Calculated properties

TaAsO₅ (P4/n, No. 85)
functional: HSE06
formation energy: -2.1 eV atom⁻¹

Pt₃CaSi (I4mm, No. 107)
functional: SevenNet-l3i5 (machine-learned potential)
formation energy: -0.9 eV atom⁻¹

Hf4TaN4 (I4/m)
functional: N12
remark: doubtful: it includes the strain energy of another functional's geometry
formation energy: -1.5 eV atom⁻¹

MoNb₂ZrS₈ (Pmm2, No. 25)
functional: HSE06+D3(BJ)
formation energy: -1.3 eV atom⁻¹

LiCN (Pnma, No. 62)
functional: PBEsol+D3
remark: doubtful: it includes the strain energy of another functional's geometry
formation energy: -0.2 eV atom⁻¹
measured: formation enthalpy = -121 kJ/mol

ordered In₀.₂Al₀.₈As₀.₂P₀.₈ (Imm2, No. 44)
functional: HSE06
formation energy: -0.6 eV atom⁻¹

ordered Ga₀.₄Al₀.₆P₀.₆Sb₀.₄ (Imm2, No. 44)
functional: r2SCAN+SOC
remark: doubtful: it includes the strain energy of another functional's geometry
formation energy: -0.4 eV atom⁻¹

ScGe₂BiTe₅ (R3m, No. 160)
functional: r2SCAN+rVV10
formation energy: -0.5 eV atom⁻¹

CoNiInSb (Pmma)
functional: PBEsol
formation energy: -0.1 eV atom⁻¹

CuGePS (R3m, No. 160)
functional: r2SCAN+rVV10+SOC
remark: doubtful: it includes the strain energy of another functional's geometry
formation energy: -0.3 eV atom⁻¹

AuSb2F12 (P-1)
functional: LDA
remark: doubtful: it includes the strain energy of another functional's geometry
formation energy: -2.0 eV atom⁻¹

SnGaTi₄ (P6̄m2, No. 187)
functional: HSE06
remark: doubtful: it includes the strain energy of another functional's geometry
formation energy: -0.4 eV atom⁻¹

MgGaAlS3Te (P1)
functional: r2SCAN
formation energy: -1.1 eV atom⁻¹

HgInAu₅AgMg₄ (P2/m, No. 10)
functional: GAM
formation energy: -0.2 eV atom⁻¹

InAlSb2 (Cm)
functional: r2SCAN+D3(BJ)
remark: doubtful: it includes the strain energy of another functional's geometry
formation energy: 0.0 eV atom⁻¹

Mo₂TaTi (P4mm, No. 99)
functional: PET-OMat-S (machine-learned potential)
formation energy: -0.1 eV atom⁻¹

Sc3Te2Se2 (C2/m)
functional: r2SCAN+SOC
remark: doubtful: it includes the strain energy of another functional's geometry
formation energy: -1.7 eV atom⁻¹

Ni₆CoHf₂ (C2/m, No. 12)
functional: HSE06
remark: doubtful: it includes the strain energy of another functional's geometry
formation energy: -0.4 eV atom⁻¹

Sr₃SSe₂ (Immm, No. 71)
functional: BLYP
remark: doubtful: it includes the strain energy of another functional's geometry
formation energy: -2.2 eV atom⁻¹

Zr₄HfC₄N (I4/mmm, No. 139)
functional: optB88-vdW
remark: doubtful: it includes the strain energy of another functional's geometry
formation energy: -1.3 eV atom⁻¹

Sc5Ru4In (P4/mmm)
functional: r2SCAN
formation energy: -0.6 eV atom⁻¹

Li3Tl2Br5 (C2/m)
functional: r2SCAN
formation energy: -1.5 eV atom⁻¹

Ag₃Rb₂CsAsP (R3m, No. 160)
functional: TM
formation energy: -0.3 eV atom⁻¹

NbOBr2 (C2), sheet, 1 layer
functional: r2SCAN+D3(BJ)
formation energy: -1.8 eV atom⁻¹